First-principles data

1. C5H10N10O2 (No. 2): DFT-LDA (remark: doubtful) hole effective mass (harmonic mean over directions) 4.589 m_e
2. AlSc4YN6 (No. 156): rMS-RPBEl electron effective mass m* 0.25 m_e